Computed values

* gas-phase dissociation Ga(iPr)3 → Ga(iPr)2 + iPr: B2GP-PLYP-D3(BJ)//ωB97X-D3(BJ) (remark: not checked against measurements) bond dissociation energy at 0 K 2.76 eV
* amorphous multicomponent oxide with In, Ga and Zn cations in a mole ratio of 3:1:1, O atom (bonded to 3 In at 2.06 to 2.21 Å), quenched, defect-free, sample ID 4: HSE06 on r2SCAN geometries (remark: such values missed their lab check; a learned potential made the glass; the sign means little, as η is near 1) quadrupole coupling C_Q of ¹⁷O 3.96 MHz
* the aqueous equilibrium [Au(H2O)2]⁺ + C2H2N3⁻ ⇌ [Au(C2H3N3)(OH)] + H2O, ligand, in any protonation state: 1,2,4-triazole: r2SCAN-D4/SMD//B3LYP-D4 with no outer waters (remark: the same calculation in ωB97M-V/SMD missed its lab check; the method's mean absolute error on like measurements is 8.8 log units) log10 of the binding constant at 25 °C 23.9
* gaseous SnH(NH2)2, name: diamidohydridotin: r2SCAN-D4//ωB97X-D3(BJ) (remark: not checked against measurements) vertical ionization energy 7.43 eV, adiabatic ionization energy 6.78 eV, vertical electron affinity 0.96 eV, adiabatic electron affinity 1.73 eV, anion vertical detachment energy 2.47 eV
* α-quartz SiO₂ [No. 154], As–Al complex (AsSi–AlSi), charge +1, spin 1/2, about C1 symmetry, nucleus: O with 1 Si at 1.61 Å and 1 Al at 1.70 Å, 2.72 Å from the atom with the most spin: HSE06 (remark: HSE06, which gave the structure, may spread the hole too far) net p spin on the atom (in its PAW sphere) 0.096 electrons
* gas-phase dissociative electron attachment e⁻ + TaF5(NMe3) → TaF5⁻ + NMe3: r2SCAN-D4//ωB97X-D3(BJ) (remark: not checked against measurements) thermochemical threshold energy at 0 K 0.34 eV
* H atom transfer from adsorbed N(CH₃)₂ to the Si-terminated (112) surface of tetragonal MoSi₂, leaving CH₃NCH₂*: r2SCAN+rVV10//rev-vdW-DF2 (remark: the same calculation in rev-vdW-DF2 missed its lab check) activation barrier from the adsorbed reactant 1.20 eV
* rock-salt NbC [No. 225], (110) single crystal, in-plane transport perpendicular to [11̄0], fully diffuse surface scattering (p = 0): r2SCAN + a Boltzmann size-effect model (remark: not checked against measurements; its bulk resistivity comes from a calculation that missed its lab check) thin-film resistivity at 295 K (5 nm thick) 29.2 μΩ cm, thin-film resistivity at 295 K (10 nm thick) 26.8 μΩ cm, thin-film resistivity at 295 K (20 nm thick) 25.7 μΩ cm
* reaction Mo(N(CH3)2)(NH)* → Mo(N(CH3)2)* + NH* on Mo/N-terminated β-Mo2N(001): rev-vdW-DF2 (remark: this method puts whole depositions too far uphill) reaction energy (each species adsorbed separately) 0.70 eV
* Pt [No. 225], freestanding 0.68-nm-thick (111)-oriented thin film, conduction along [101̄] at 300 K, 3 atomic planes thick: GGA-PBEsol (remark: not checked against measurements) ballistic conductance per width (Fermi level shifted by -0.2 eV) 18.8 G₀/nm, ballistic conductance per width (Fermi level shifted by -0.1 eV) 19.0 G₀/nm, ballistic conductance per width (Fermi level shifted by +0.1 eV) 15.3 G₀/nm, ballistic conductance per width (Fermi level shifted by +0.2 eV) 14.9 G₀/nm
* gas-phase dissociative ionization e⁻ + GaMe2(OAc) → GaMe2 + OAc⁺ (rearranged) + 2 e⁻: PBE0-D3(BJ)//ωB97X-D3(BJ) (remark: not checked against measurements) thermochemical threshold energy at 0 K 12.66 eV
* wurtzite GaN [P63mc], interstitial Fe, charge +1, spin 3/2, about C3v symmetry, nucleus: Fe with 3 N at 2.11 Å and 6 Ga at 2.29 to 2.53 Å, part of the defect and with the most spin: PBEsol on HSE06 geometries net spin on the atom (in its Voronoi cell) 2.613 electrons
* Ca_Al at the 180° (101̄0) domain wall in wurtzite AlN, zigzag inversion domain boundary (IDB*), charge state q = -1, one defect per 93 Å² of wall, planar wall motion: r2SCAN on r2SCAN+rVV10 geometries (remark: not checked against measurements) barrier for the same area of wall without the defect 3.110 eV
* interstitial oxygen in amorphous InGaZnO₄, at a site where it rests at charge 0 as a peroxide ion, with O bonded to Ga at 1.98 Å, Zn at 2.23 Å, In at 2.25 Å, and O bonded to Ga at 1.97 Å, Zn at 2.43 Å: HISS (remark: a learned potential made the glass; not checked against measurements, and a related check on crystals missed; a single hole may be bound too weakly; one site in one model) transition level below conduction band (0/-1) 1.63 eV, transition level below conduction band (-1/-2) 1.96 eV, transition level above valence band (0/-1) 1.76 eV, transition level above valence band (-1/-2) 1.43 eV
* monoclinic ZrO₂ [No. 14], H–H complex (Hᵢ–Hᵢ), charge +1, spin 1/2, about C1 symmetry, nucleus: Zr with 7 O at 2.04 to 2.32 Å, 4.0 Å from the atom with the most spin: HSE06 (remark: hardly checked against measurements for such a metal; this charge is never the stable one; much of the isotropic part may be the PAW potential's error; the isotropic part is numerically unsure by about 3 MHz; the orbital term is left out, and may be large; the isotropic part lacks core polarization) isotropic ⁹¹Zr hyperfine coupling a 6.12 MHz
* the gas-phase dissociative ionization e⁻ + InH2(NEt2) → InH2⁺ + NEt2 + 2 e⁻: CCSD(T)//ωB97X-D3(BJ) (remark: not checked against measurements) thermochemical threshold energy at 0 K 9.47 eV